step in which adsorbed AlH(CH3)2Cl and adsorbed TaCl4 react to give adsorbed Ta(CH3)Cl4 and adsorbed AlH(CH3)Cl on Al-terminated Al3Ta(110)
functional: harmonic transition-state theory on optB88-vdW//rev-vdW-DF2
remark: the same calculation in rev-vdW-DF2 missed its lab check on barriers; the saddle is only one stage's, and another may be higher; the barrier may be too low, as DFT didn't follow the whole path; DFT didn't follow the whole path
log10 of the backward rate constant in s⁻¹ (300 °C, per site at unit coverages): -2.5

Al0.83Sc0.17N in the wurtzite structure with 2.08% of its cations and 2.08% of its nitrogen atoms removed to form compensating vacancies, fully relaxed, one Al39Sc8N47 SQS, lowest unconstrained polarization switching pathway found for 48 f.u.
functional: LDA
remark: not checked against measurements
switching barrier: 65.7 meV per formula unit

Ru2 cluster adsorbed on Si(110) with 1 ML H (H to top Si atom ratio of 1:1), most stable structure found, including reactions with the surface
functional: rev-vdW-DF2
remark: the same calculation in r2SCAN+rVV10 missed its lab check; it reacts with the surface, and a lower structure may well be missing
binding energy per atom against isolated adatoms (positive if bound): 0.54 eV
energy per atom relative to the bulk metal: 1.70 eV
binding energy per atom against free atoms (positive if bound): 5.46 eV

gas-phase dissociative electron attachment e⁻ + SiMe3(CF3) → SiMe3 + CF3⁻
functional: r2SCAN-D4//ωB97X-D3(BJ)
remark: not checked against measurements
thermochemical threshold energy at 0 K: 2.19 eV

Si-terminated NbSi2(10-12) with one Nb atom 4.1 Å below the surface replaced by Sb
functional: rev-vdW-DF2
remark: this method missed its lab check on pure metals; metastable, as a structure with a displaced host atom lies lower
substitution energy (Sb taken from gaseous SbH3 minus 3/2 H2, Nb returned to solid Nb): 3.46 eV

wurtzite CoO(0001) with 5.7 bridging OH per nm² (a model of native cobalt oxide), reaction [C2H3O2]* + Ru(tmm)(CO)3 → [C2H3O2]Ru(tmm)(CO)2* + CO (Ru(tmm)(CO)3 = tricarbonyl(trimethylenemethane)ruthenium) at a full inhibitor layer of acetic acid (bound by AcOH + OH* → C2H3O2* + H2O; 5.7 per nm²), 1.40 nm² supercell
functional: HSE06-D3(BJ)//r2SCAN+rVV10
remark: not checked against measurements; an unconfirmed saddle
transition-state energy (relative to the separated reactants): 1.84 eV
activation barrier (from the adsorbed state): 2.27 eV

a-Si3N4 with 4.3 NH2/nm² and 4.3 NH/nm², reaction [C4H10N]H* + Hf(NMe2)4 → [C4H10N]Hf(NMe2)3* + HNMe2 (Hf(NMe2)4 = tetrakis(dimethylamido)hafnium) at a full inhibitor layer of butylamine (bound by BuNH2 → C4H11N*; 1.7 per nm²), less one molecule per cell,, lateral cell area 1.16 nm², under 10 Pa of gas
functional: transition-state theory on HSE06-D3(BJ)//r2SCAN+rVV10
remark: not checked against measurements; its edge-sharing tetrahedra may be unusually reactive; one patch of a glass that a learned potential made; the slab has a lower form; with estimated vibrations
log10 of the rate constant of the reaction from the adsorbed state in s⁻¹ (250 °C): 4.8

polar orthorhombic (Pca21) ZrO2 with Ba on 6.25% of the cation sites and compensating vacancies on 3.12% of the O sites, (111) film at 0% biaxial strain, one quasi-random Zr30Ba2O62 cell, single domain, axis 1 the long one and 3 along the polarization as counted from fluorite
functional: r2SCAN+rVV10
clamped-ion piezoelectric constant e33: 0.56 C/m²
internal-strain part of the piezoelectric constant e33: -2.30 C/m²
clamped-ion elastic constant C33: 391 GPa